Simulation summary

| Formula | Space group | System | Method | Remark | ⁹¹Zr dipolar hyperfine term T (A∥ = a_iso + 2T) [MHz] |
|---|---|---|---|---|---|
| monoclinic ZrO2 | #14 | nitrogen atom occupying an oxygen lattice site adjacent to a nitrogen atom occupying an oxygen lattice site, charge -1, spin 1/2, on the O site with 4 Zr at a mean 2.21 Å and the O site with 4 Zr at a mean 2.21 Å, about Ci symmetry, nucleus: Zr with 5 O at 2.07 to 2.30 Å and 2 N at 2.12 to 2.26 Å, 2.12 Å from the atom with the most spin, mean of 2 alike | PBEsol on HSE06 geometries | this charge is never the stable one; the isotropic part lacks core polarization | -3.30 |